ScTi in P-3m1, 4 + 4 superlattice by r²SCAN -> density of states within about 0.4 eV of the Fermi level 1.084 states/eV per atom, spin polarisation near the Fermi level -7.27 %, largest spin moment on one atom 0.570 μB
HfSc2N2 in Immm by r²SCAN -> density of states within about 0.4 eV of the Fermi level 0.449 states/eV per atom, highest zone-centre vibration of the computed cell 545.7 cm⁻¹